First-principles data

one additional Mo atom in normal-density a-SiO2 (bond-switching model), charge 0, mean over cells' lowest sites | DFT (r2SCAN) (remark: this method missed its lab check; the glass is a bond-switching model) | NN distance around Mo: 1.96 angstrom